DFT results

crystal, space group, system, functional, remark, calculated bandgap energy [eV], experimental value
Cu3WO6, Pa-3, -, DFT (r2SCAN), -, 1.18, -
Zn0.756Pb0.244S, F-43m, random alloy, hybrid DFT (HSE06), "The cell didn't keep the structure that is given, since its atoms moved up to 1.6 Å from their sites and it was strained by 4%, so its values are those of a distorted form", 2.47, -
MgTixGe1−xO3 (x = 0.25), R-3, random substitutional alloy, hybrid DFT (HSE06), -, 5.42, -
AgInxAl1−xTe2 (x = 0.5), I-42d, random substitutional alloy, hybrid DFT (HSE06), -, 1.47, -
SiS0.5Se1.5, Ibam, random alloy, hybrid DFT (HSE06), -, 2.86, -
Ag2SnSeS2, Cmc21, -, r²SCAN+rVV10, -, 0.43, -
BaSrNiCu, R3m, -, r²SCAN+rVV10, -, 0.00, -
UOBr2, Cm, -, r²SCAN+rVV10, -, 0.59, -
Ba2Mn0.5Zn0.5ReO6, Fm-3m, random substitutional alloy, hybrid DFT (HSE06), -, 1.16, -
CuGaxB1−xSe2 (x = 0.125), I-42d, random substitutional alloy, hybrid DFT (HSE06), -, 2.44, -
Bi1.933B0.067Te3, R-3m, random alloy, hybrid DFT (HSE06), "The cell didn't keep the structure that is given, since its atoms moved up to 1.2 Å from their sites, so its values are those of a distorted form", 0.99, -
Hf3Al3C5, P63/mmc, -, DFT (r2SCAN), -, 0.00, -
PdSSe, Pbca, random alloy, hybrid DFT (HSE06), -, 0.81, undoped PdSSe (PdS2 type): band gap = 0.65 eV
Nb2(PO4)3, C2/c, -, DFT (r2SCAN), -, 0.00, -
BaCoP2O7, P-1, -, r²SCAN+U, -, 3.85, -
AgxCu1−xInSe2 (x = 0.625), I-42d, random substitutional alloy, hybrid DFT (HSE06), -, 0.85, -